| formula | symmetry | method | remark | formation energy [eV per atom] |
|---|---|---|---|---|
| BaSrAl4 | Imm2 | HSE | doubtful: it includes the strain energy of another functional's geometry | -0.3 |
| rubidium cadmium zirconium oxide Rb2CdZrO4 | I-4 | r2SCAN+D3(BJ) | - | -2.3 |
| indium gallium aluminum antimonide InGaAl2Sb4 | Cm | AM05 | doubtful: it includes the strain energy of another functional's geometry | -0.1 |
| AsS3Zn | C2/m | rVV10 | - | -0.3 |